Simulation summary

When orthorhombic ordered In₀.₂₅Ga₀.₇₅P₀.₅Sb₀.₅ (Amm2, no. 38) is calculated with DFT-PBEsol, the volume is 25.5 Å³ per atom.

We ran PET-OMAD-S (machine-learned potential) on cubic ZnAu₃ (Pm-3m, no. 221) and found that its bulk modulus is 151 GPa.